Simulation summary

Crystal, Case, Functional, Remark, Result
InGaZnO4 in the amorphous phase, "In atom (with a share of the trapped electrons; neighbours O at 2.15, 2.21, 2.30 and 2.33 Å; nearest metal Zn at 2.58 Å; 1.74 Å from the defect) at an O vacancy (charge 0; the missing O was bonded to 2 In and 2 Zn; nearest metals In at 1.7 Å, Zn at 1.8 Å, In at 2.4 Å, Ga at 3.0 Å and Zn at 3.5 Å)", DFT (r2SCAN), not checked against measurements; a learned potential made the glass; includes a lasting rearrangement of the glass; with the core hole its sign may differ, "initial-state In 1s core-level binding energy shift relative to the In average in the defect-free film -0.12 eV; initial-state contribution to the In 1s binding energy shift, referenced to the same atom with no defect present 0.00 eV"
clean Ir(111), "C atom (bonded to 3 F and C; C-F 1.34 to 1.35 Å, C-C 1.52 Å) of intact adsorbed hexafluoroacetylacetone (enol), 0.98 nm⁻² coverage", PBEsol ΔSCF on r2SCAN+rVV10 geometries, not checked against measurements, "core-level C 1s binding-energy shift (relative to C bonded to 3 F and C in gaseous Hhfac, 1.34, 1.34, 1.34 and 1.52 Å from its heavy neighbours, after adding the adsorbate-free surface's work function) -2.01 eV"